Calculated properties

[DFT-PBEsol] Cu (space group Fm3̄m, #225), adsorbed Se* on the (111) facet, Se* on the fcc site in the middle of the terrace (CN = 3 to terrace Cu), one adsorbate per 7.6 Å step length, non-reconstructed (332) vicinal slab, 11.7 Å terraces, close-packed B-step with a triangular microfacet: perpendicular distance d⊥ above the bulk-terminated terrace = 1.74 Å, d_min(Se-Cu) = 2.32 Å
[DFT-PBEsol] Ni (space group Fm3̄m, #225), cadmium impurity atom on the (111) facet, stepped (332) slab, no reconstruction, step type: B (close-packed, triangular microfacet), terrace width: 11.3 Å, coverage: 1 Cd per 7.3 Å of step, adatom site: terrace hcp: perpendicular distance d⊥ above the bulk-terminated terrace = 2.12 Å, d_min(Cd-Ni) = 2.58 Å
[DFT-PBEsol] Pd (space group Fm3̄m, #225), cadmium impurity atom on the (111) facet, stepped (332) slab, no reconstruction, step type: B (close-packed, triangular microfacet), terrace width: 12.7 Å, coverage: 1 Cd per 8.2 Å of step, adatom site: terrace hcp: perpendicular distance d⊥ above the bulk-terminated terrace = 2.14 Å, d_min(Cd-Pd) = 2.67 Å
[DFT-PBEsol] Ru (space group P6₃/mmc, #194), indium impurity atom on the (0001) facet, unreconstructed vicinal (011̄9) surface, close-packed A-type step (square microfacet), alternating A and B steps, average terrace width 10.5 Å, one In per 8.1 Å of step length, In adatom at an fcc hollow site on the terrace: perpendicular distance d⊥ above the bulk-terminated terrace = 2.22 Å, d_min(In-Ru) = 2.77 Å